[DFT (r2SCAN)] MgCd3Hg4Se8 (C2, no. 5) (remark: doubtful: it includes the strain energy of another functional's geometry): excess enthalpy over a mechanical mixture of C2/c MgHgSe2 and C2/c CdHgSe2 = 0.972 meV atom⁻¹
[hybrid DFT (HSE06)] Sc3Ru2Al (P4/mmm), (101) surface, 9.2 Å film: calculated band gap = 0.00 eV
[DFT (r2SCAN)] CsSnSb (P63mc), (11-20) surface, 9.0 Å film: surface formation energy = 0.32 J/m2
[DFT (r2SCAN)] ZrIr (Cmcm, no. 63): lattice constant a = 3.428 angstrom, lattice parameter b = 19.69 angstrom, lattice constant c = 4.338 angstrom, volumetric mass density = 12.86 g/cm³, average distance from each atom to its closest neighbor = 2.720 angstrom, shortest interatomic contact = 2.702 angstrom
[hybrid DFT (HSE06)] Ga3NP2(100) surface (I-4m2, no. 119), thickness t = 7.3 Å: electron affinity = 4.11 eV
[hybrid DFT (HSE06)] MgHgSe2 (Pna21): calculated maximum gap around the Fermi energy = 1.728 eV, calculated HOMO-LUMO gap = 1.728 eV
[mBEEF] Pd2Ge2S4TeSe (Cm, no. 8) (remark: doubtful): reciprocal of the direction-averaged inverse hole effective mass = 4.633 m0
[DFT-PBEsol] V2Au3 (P4/nmm, no. 129), point defect Cu_Au (site 2 of 3), 1 in every 24 substituted (remark: not the ground state): N(E) within ~0.4 eV of EF = 0.985 states/eV per atom, spin polarization P close to the Fermi level = 31.84 %, total spin magnetic moment of the cell = 15.17 μ_B, maximum site-projected spin moment = 1.559 μ_B
[DFT-PBEsol] La4SnSe3(100) surface (I4/mmm, no. 139), thickness t = 6.1 Å: surface formation energy = 0.62 J/m2
[rVV10+SOC] Pt2Au(0001) surface (P-3m1, no. 164), thickness t = 7.0 Å: calculated band gap = 0.00 eV
[hybrid DFT (HSE06)] Ba2LiAgCu2As4 (P-4m2): N(E) within ~0.4 eV of EF = 0.286 states/eV per atom, excess enthalpy over a mechanical mixture of P4/nmm BaAgCuAs2 and P4/nmm BaLiCuAs2 = -12.84 meV atom⁻¹
[PET-OMat-S (machine-learned potential)] LaScZn4 (F-43m, no. 216), neutral point defect V_Zn, 24 atoms per supercell, pure elements as reference: formation energy = 1.22 eV
[DFT-PBEsol] Ta4Mo(0001) surface (R-3m, no. 166), thickness t = 4.7 Å: N(E) within ~0.2 eV of EF = 1.071 states/eV per atom
[DFT (r2SCAN)] Zn8S5Te3 (Cm, no. 8), point defect Al_Zn (site 6 of 8), doped with 12.5% aluminum (remark: doubtful): lattice constant a = 27.10 angstrom
[DFT (r2SCAN)] Fe2CoPd9 (P4/mmm, no. 123), point defect Zn_Co, 1 in every 4 substituted (remark: doubtful: the run may have ended in a false, metastable or unconverged electronic or spin state): N(E) within ~0.4 eV of EF = 0.759 states/eV per atom, spin polarization P close to the Fermi level = -41.36 %
[DFT (LDA)] Ca3Mg4 (P63/m, no. 176), neutral point defect V_Ca, simulation box of 28 atoms: N(E) within ~0.4 eV of EF = 0.750 states/eV per atom